First-principles data

V2MoFe (#225), cell parameters taken from V2CrFe | WC | net magnetization 0.0 μ_B/atom
Ar (#223) | vdW-DF2 (remark: doubtful: the pseudopotential, basis or grid may have caused an error) | minimum optical phonon frequency ω_min at the Γ point (imaginary modes negative) -67.53 cm-1